In2Ga3As3Sb2 (space group R3m) was studied in PBEsol, where its ΔEf equals -0.15 eV/atom. Within r²SCAN, Ga3AlPN3 (space group Pm) is found to have a ΔEf of -0.62 eV/atom. Within r²SCAN, Pt2MgGa (space group P4/mmm) is found to have a ΔEf of -0.78 eV/atom. Within LDA, WNi2 (space group Immm) is found to have a ΔEf of -0.14 eV/atom.